Simulation summary

When Al2InScN4 [I-4, No. 82] (+2.4% uniaxial strain along [001], other dimensions held) is calculated with r2SCAN, the strain-induced change in total energy is 4.646 meV/atom and the stress along the uniaxial loading direction (positive for tension) is 4.983 GPa.
When CdSb [Pbca] (+0.75% biaxial strain in the (001) plane) is calculated with MACE-MPA-0+D3(BJ) (machine-learned potential), the strain-induced change in total energy is 0.773 meV/atom and the average of the two in-plane principal stresses (tension taken as positive) is 0.567 GPa.
When NiPdCoSi6 [Imm2, No. 44] (-0.8% uniaxial strain along [010]) is calculated with MACE-MPA-0 (machine-learned potential), the strain-induced change in total energy is 0.229 meV/atom and the stress along the uniaxial loading direction (positive for tension) is -0.632 GPa.
When MnSc2Se4 [Fd-3m, No. 227] (-1.5% uniaxial strain along [001]) is calculated with SevenNet-l3i5 (machine-learned potential), the strain-induced change in total energy is 0.629 meV/atom and the stress along the uniaxial loading direction (positive for tension) is -0.527 GPa.
We ran PBEsol on AlIn2As3 [Pm, No. 6] (+2.4% uniaxial strain along [100]) and found that its strain-induced change in total energy is 3.760 meV/atom and its stress along the uniaxial loading direction (positive for tension) is 1.933 GPa.
When Al2NiTa [I-4m2, No. 119] (-4.5% uniaxial strain along [001]) is calculated with EAM (force field) (remark: doubtful: it relaxed to a cell whose proportions differ from the given one's by over 8%), the strain-induced change in total energy is 3.037 meV/atom and the stress along the uniaxial loading direction (positive for tension) is -1.401 GPa.
When RbSbF6 [R-3, No. 148] (+2.4% biaxial strain in the (10-10) plane, other dimensions held) is calculated with PBEsol, the strain-induced change in total energy is 0.158 meV/atom and the average of the two in-plane principal stresses (tension taken as positive) is 0.655 GPa.
We ran PET-OMat-S (machine-learned potential) on Ta2O5 [Pmm2] (+2% biaxial strain in the (001) plane) and found that its strain-induced change in total energy is 12.21 meV/atom and its average of the two in-plane principal stresses (tension taken as positive) is 7.763 GPa.
We ran Stillinger-Weber (force field) on Zn7S5Se2 [I-4m2, No. 119] (+1.12% shear strain between [001] and [100]) and found that its strain-induced change in total energy is 0.259 meV/atom and its τ is 0.382 GPa.
We ran GFN1-xTB (tight binding) on InGaP2 [P3m1] (+0.8% biaxial strain in the (0001) plane) and found that its strain-induced change in total energy is 1.304 meV/atom and its average of the two in-plane principal stresses (tension taken as positive) is 1.106 GPa.
When beta-quartz SiO2 (-1% biaxial strain in the (11-20) plane) is calculated with PET-MAD-S 1.6 (machine-learned potential), the strain-induced change in total energy is 1.727 meV/atom and the average of the two in-plane principal stresses (tension taken as positive) is -2.032 GPa.
When Zr2GeSiO8 [P-4m2] (-1.5% biaxial strain in the (100) plane) is calculated with LDA, the strain-induced change in total energy is 3.047 meV/atom and the average of the two in-plane principal stresses (tension taken as positive) is -1.325 GPa.
When ordered Ge0.5Si0.5O2 [C2, No. 5] (+0.75% biaxial strain in the (001) plane) is calculated with PBEsol, the strain-induced change in total energy is 0.164 meV/atom and the average of the two in-plane principal stresses (tension taken as positive) is 0.457 GPa.
When ordered CdS0.8Te0.2 [R3m, No. 160] (+1.5% uniaxial strain along [0001]) is calculated with Stillinger-Weber (force field), the strain-induced change in total energy is 1.756 meV/atom and the stress along the uniaxial loading direction (positive for tension) is 1.421 GPa.
When In4YN5 [I4/m, No. 87] (+1.5% biaxial strain in the (001) plane, other dimensions held) is calculated with PET-MAD-S 1.6 (machine-learned potential), the strain-induced change in total energy is 6.615 meV/atom and the average of the two in-plane principal stresses (tension taken as positive) is 5.210 GPa.
When ordered PbSe0.5Te0.5 [R-3m, No. 166] (+1% biaxial strain in the (0001) plane) is calculated with PBE, the strain-induced change in total energy is 1.183 meV/atom and the average of the two in-plane principal stresses (tension taken as positive) is 0.619 GPa.